DFT results

Formula	System	Functional	Remark	log10 of the site-normalized net reaction rate in s⁻¹ at 250 °C, with competing channels neglected	log10 of the site-normalized net reaction rate in s⁻¹ at 400 °C, with competing channels neglected	log10 of the site-normalized net reaction rate in s⁻¹ at 550 °C, with competing channels neglected
amorphous SiO2 with 4.1 OH per nm²	reaction MoF6 → MoF5* + F* at a full inhibitor layer of trimethoxy(propyl)silane (bound by Si(nPr)(OMe)3 + H* → SiC5H13O2* + CH4O; 2.8 per nm²), less one molecule per cell,, 1.45 nm² cell, gas at 10 Pa	transition-state theory on rev-vdW-DF2//r²SCAN+rVV10	not checked against measurements; a product has no bond to the surface, and might desorb; an unconfirmed saddle; one patch of a glass that a learned potential made; the product can fall back, so it assumes a further step that takes 1 s; the slab has a lower form; with estimated vibrations	-4.7	-4.9	-6.4